DFT results

| Compound | Space group | Functional | Remark | Energy of mixing from SnSe and SrSe in the Fm-3m structure [meV/atom] |
|---|---|---|---|---|
| SnSr3Se4 | Pm-3m, No. 221 | MS0 | doubtful: the cell and its end members may not have kept one structure | 10.45 |
| Sn3SrSe4 | Pm-3m, No. 221 | r2SCAN meta-GGA | doubtful | 14.98 |